hexagonal Zn₂Na (P6/mmm), external pressure of 16 GPa by DFT-PBEsol → cell length a 4.367 Å, cell parameter along the c axis 2.561 Å, density 6.037 g/cm^3, ⟨dNN⟩ 2.534 Å, shortest Na–X distance (X in the first shell) 2.561 Å, longest center-to-vertex distance in the Na coordination polyhedron 2.828 Å
CaH2O2, sheet, +3% biaxial strain in its plane by DFT-PBE (remark: without LO-TO splitting) → highest phonon wavenumber at q = 0 (without LO–TO splitting) 3778 cm^-1
orthorhombic ordered Hf₀.₅Zr₀.₅NbSi₄ (Imm2) by MACE-MPA-0 (machine-learned potential) → formation enthalpy -0.5 eV atom⁻¹
trigonal ZnPbSe₂ (P3m1) by PBE0@PBE → computed band gap 1.9 eV
YSc2In2N5 (R3m), -3% biaxial strain in the (0001) plane by DFT-PBE → hole effective mass (harmonic mean over directions) 0.423 m₀, E(ε) − E(0) 30.84 meV per atom, average in-plane stress (tensile positive) -13.35 GPa
Ag3Cu3Sn2 (Pm) by DFT-PBE → electronic DOS in a window of about ±0.2 eV centered on the Fermi energy 0.259 states/eV per atom
trigonal ordered SnS₀.₂₅Se₀.₂₅Te₁.₅ (P3m1) by rev-vdW-DF2 → formation enthalpy -0.1 eV atom⁻¹
PtS₂, 2D slab, cell parameters taken from PtSe₂ by DFT-PBE → conduction band minimum below the vacuum level 4.8 eV
trigonal ordered Mg₀.₂₅Zn₀.₇₅O (P3m1), -0.75% biaxial strain parallel to (10-10) by MACE-MPA-0+D3(BJ) (machine-learned potential) → volume 12 Å³ per atom
rhombohedral AlScO₃ (R3c) by DFT-PBEsol → c13 99.29 GPa, c33 254.4 GPa, c44 103.8 GPa, VRH Poisson's ratio 0.270, polycrystalline longitudinal sound velocity 8.947 km/s, speed of sound (shear waves, polycrystal) 5.025 km/s [experimental value: AlScO3 (perovskite, Pnma): longitudinal speed of sound = 10.08 km/s (isotropic aggregate value), transverse speed of sound = 5.72 km/s (isotropic aggregate value)]
monoclinic NbTa₂Ge₃Si₃ (C2), uniaxial strain ∥ [100]: +0.5% by PET-OMat-S (machine-learned potential) → volume 16 Å³ per atom
SnO, 2D slab, uniaxial strain of +1.5% parallel to the shortest primitive vector by DFT-r2SCAN → hole effective mass (harmonic mean over directions) 4.045 m₀, E(ε) − E(0) -0.039 meV per atom, in-plane uniaxial stress (+ tensile, − compressive) 0.014 N/m
monoclinic WGePbO₆ (P2), cell parameters taken from ZrGePbO₆ by LAK (remark: doubtful) → average electron effective mass 1.18 m₀
orthorhombic WVTi (Imma) by DFT-PBE → volume 16 Å³ per atom
CaFCl (P4/nmm), +1.5% biaxial strain in the (001) plane by optB88-vdW (remark: doubtful) → hole effective mass (harmonic mean over directions) 1.605 m₀
AuCuSn2 (P-6m2) by DFT-PBEsol → electronic DOS in a window of about ±0.2 eV centered on the Fermi energy 0.338 states/eV per atom
cubic Zn₂Ge (Fm-3m) by DFT (LDA) → volume 17 Å³ per atom
Pb4SSeTe2 (R3m), +3% biaxial strain in the (0001) plane by SevenNet-0 (machine-learned potential) → volume 33 Å³ per atom
TiCo2Be (Fm-3m) by DFT-PBEsol → density 6.910 g/cm^3, ⟨dNN⟩ 2.389 Å, cell length a 5.517 Å, mean Be-site bond distance (CN = 8) 2.389 Å
trigonal ScGe₂SbTe₅ (P3m1), +0.75% biaxial strain parallel to (0001) by DFT (LDA) → average electron effective mass 0.67 m₀
Ta3NbN4O4 (Cm), +2% biaxial strain in the (001) plane by DFT-r2SCAN (remark: doubtful) → hole effective mass (harmonic mean over directions) 2.024 m₀, E(ε) − E(0) 15.07 meV per atom
orthorhombic ordered Sn₀.₅Si₀.₅O₂ (Cmmm), -2% biaxial strain parallel to (001) by DFT-PBE → static dielectric constant κ 15
orthorhombic ordered Ge₀.₈₇₅Si₀.₁₂₅ (Cmm2), +2% biaxial strain parallel to (001) by HSE03 → computed minimum vertical band gap 0.344 eV
trigonal ordered Si₀.₁₈₇₅Ge₀.₈₁₂₅ (P3m1) by DFT-PBE → density 4.623 g/cm^3, ⟨dNN⟩ 2.451 Å, cell length a 4.020 Å, cell parameter along the c axis 26.39 Å, mean Si-site bond distance (CN = 4) 2.444 Å